When La₅SnGe₂ (space group Fmmm, no. 69) is calculated with DFT (LDA), the electronic DOS in a window of about ±0.4 eV centered on the Fermi energy is 1.216 states/eV per atom.

When a neutral Cu vacancy in LaCu2Zn10 (space group P-1) (26-atom cell, from the pure elements) is calculated with DFT-r2SCAN, the defect formation enthalpy ΔHf is 1.1 eV.

When Y₂PdAu₃Al₄ (space group P4̄m2, no. 115) is calculated with DFT (LDA), the electronic DOS in a window of about ±0.4 eV centered on the Fermi energy is 0.491 states/eV per atom.

We ran r2SCANh on v_B⁰ in B₄PAsSb₂ (space group I4̄2m, no. 121) (32-atom host supercell) and found that its calculated energy gap between occupied and unoccupied states is 0.000 eV.